Simulation summary

TlNbCl6 (space group R-3, rhombohedral), temperature: 300, bands: hse06, carriers: holes, doping: 19 by strained cells' stresses (r2SCAN+rVV10) => longitudinal modulus, as AMSET was given it 32 GPa
LuGaGe (space group Cmcm, orthorhombic), element: Ge by PBEsol, harmonic => root-mean-square displacement of Ge along one axis at 298 K by PBEsol 0.084 Å
LiSr2CuN2 (space group C2/m) by r2SCAN+rVV10 => volume 19.2 Å³/atom
CaLaOs4B4 (space group P4/mmm, tetragonal) by r2SCAN+rVV10 => density 10.23 g/cm³, energy above competing phases 77 meV/atom, cohesive energy 6.94 eV/atom, states at Fermi level 0.55 per eV per atom
Cs2MnVBr6 (space group Fm-3m) by HSE06 => volume 31.5 Å³/atom
Ba3ReN4I (space group P2_1/m, monoclinic), temperature: 300 by r2SCAN+rVV10 => lattice thermal conductivity in its best direction at 300 K by the Boltzmann equation in r2SCAN 1.45 W/(m K), lattice thermal conductivity in its worst direction at 300 K by the Boltzmann equation in r2SCAN 0.90 W/(m K), ratio of the best direction's lattice thermal conductivity to the worst's at 300 K by the Boltzmann equation in r2SCAN 1.61, mean lattice thermal conductivity with one isotope of each element at 300 K by the Boltzmann equation in r2SCAN 1.21 W/(m K), mean width of the phonons, as a share of their frequency, in r2SCAN with dispersion forces at 300 K 2.8 %, share of the lattice thermal conductivity that is tunnelling between modes in r2SCAN with dispersion forces at 300 K 14 %
CsNb9Se18 (space group P-3m1, trigonal) by r²SCAN => formation energy -1.00 eV/atom
InCr3O6 (space group R3, rhombohedral) by r2SCAN+U+rVV10 => magnetic moment 0.30 μB/atom
Ca2InS2Br3 (space group C2/m) by r2SCAN+rVV10 => density 3.51 g/cm³, energy above competing phases 48 meV/atom, cohesive energy 4.01 eV/atom
Li2PdGa (space group F-43m, cubic) by PBEsol => magnetic moment 0.00 μB/atom
NaInI4 (space group Pmn21) by r²SCAN => electronic permittivity 3.69
Ti3O4F2 (space group P4/mmm, tetragonal), wavelength: 633, thickness: 10 by PBEsol => least plasma energy over polarisations 2.42 eV, width of the clear window above the lowest plasmon 0.41 eV, reflectance at 633 nm 54 %, plasmonic quality −ε1/ε2 at 633 nm 0.31, lightness L* 55, redness a* 34
NaI (space group P63/mmc) by r2SCAN+rVV10 => density 3.12 g/cm³, energy above competing phases 75 meV/atom, cohesive energy 2.69 eV/atom [measured: NaI (Fm-3m): density 3.67 g/cm³ (nominal density), cohesive energy 518 kJ/mol (heats of formation)]
lead telluride (space group P6_3/mmc, hexagonal), temperature: 600, bands: hse06, doping: 20 by Boltzmann transport with scattering in proportion to the density of states (r2SCAN's bands fitted to HSE06's, with spin-orbit coupling) => Seebeck coefficient with 10²⁰ electrons per cm³ at 600 K, with scattering in proportion to the density of states -12 μV/K, Seebeck coefficient with 10²⁰ holes per cm³ at 600 K, with scattering in proportion to the density of states -53 μV/K
RbNa2B3O6 (space group C2/c, monoclinic) by r²SCAN => static dielectric constant 8.4
kesterite copper zinc silicon sulfide, temperature: 300, bands: hse06, carriers: holes, doping: 19 by phonons at Γ and the response to a field (r2SCAN) => static permittivity, as AMSET was given it 8.9, polar phonon's effective energy 41 meV